Computed values

With PBEsol, we obtain for zb-GaN:La with La on 4.17% of cation sites (unstressed, disorder represented by a single Ga46La2N48 quasirandom cell) (remark: the same calculation in HSE06 missed its lab check) a calculated energy band gap (counting any defect levels) of 1.63 eV. Calculations on monoclinic (P21/c) HfO2 with Sr on 3.12% of the cation sites and compensating vacancies on 1.56% of the O sites (clamped to the polar phase's (111) plane at 0% biaxial strain, in its own lowest orientation, one quasi-random Hf31SrO63 cell) with HSE06 on r2SCAN+rVV10 geometries (remark: not checked against measurements; the monoclinic phase is strongly distorted) yield a calculated energy band gap (counting any defect levels) of 5.40 eV. Calculations on a 4-layer MoSe2 nanosheet with AbA–BcB–AbA–BcB interlayer registry (stacking written from the bottom layer up, anion sites capitalized) with optB86b-vdW (remark: not checked against measurements) yield a calculated energy band gap of 0.97 eV. Calculations on TiO2 with a rutile-type crystal structure ((001)-oriented film under +0.5% biaxial strain, space group I212121) with HSE06 on r2SCAN+rVV10 geometries (remark: not checked against measurements; its symmetry isn't settled) yield a calculated energy band gap of 3.40 eV. Calculations on wurtzite GaN containing 8.33 at.% erbium relative to total cations (unstressed, disorder represented by a single Ga44Er4N48 quasirandom cell) with HSE06 on r2SCAN+rVV10 geometries (remark: this method missed its lab check; 4f levels left out) yield a calculated energy band gap (counting any defect levels) of 3.23 eV. Calculations on wurtzite AlN alloyed with Si at 4.17% of the metal sites and C at 4.17% of the non-metal sites (unstressed, disorder represented by a single Al46Si2C2N46 quasirandom cell) with PBEsol (remark: the same calculation in HSE06 missed its lab check) yield a calculated energy band gap (counting any defect levels) of 3.69 eV. Calculations on polar o-ZrO2 with 3.12% of the cations replaced by Sr and 1.56% of the O sites left vacant as compensation (in-plane lattice fixed to the polar phase's (001) plane at -1% biaxial strain, most stable orientation of this phase, one Zr31SrO63 special quasirandom structure) with HSE06 on r2SCAN+rVV10 geometries (remark: not checked against measurements) yield a calculated energy band gap (counting any defect levels) of 5.12 eV. With HSE06 on r2SCAN+rVV10 geometries, we obtain for tetragonal (P42/nmc) ZrO2:Co with Co at a cation-site fraction of 9.38% and compensating V_O at an O-site fraction of 4.69% (unstressed, disorder represented by a single Zr29Co3O61 quasirandom cell) (remark: not checked against measurements) a calculated energy band gap (counting any defect levels) of 4.17 eV.